Calculated properties

At the rev-vdW-DF2 level, Sn(NH3)IF (P1) shows an E_form of -0.81 eV/atom.
At the r2SCAN+rVV10 level, Rb2SnBr2F2 (Pnma) shows an E_form of -2.17 eV/atom.
According to r2SCAN+rVV10, Ag3AlTe3 (C2221) has an E_form of -0.20 eV/atom.
According to vdW-DF3-opt2, rhombohedral Ta₂B₂As (R3̄m, no. 166) has an E_form of -0.52 eV/atom.
At the r²SCAN level, orthorhombic V₄C₃ (Cmmm, no. 65) shows an E_form of -0.58 eV/atom.
At the r2SCAN+rVV10 level, rhombohedral Rb₄Cd₇In₃Sb₁₃ (R3m, no. 160) shows an E_form of -0.31 eV/atom.
According to optB86b-vdW, tetragonal Ba₂GaN₂ (I4/mmm, no. 139) has an E_form of -0.62 eV/atom.
According to r²SCAN, orthorhombic Nb₃W (Cmme, no. 67) has an E_form of -0.01 eV/atom.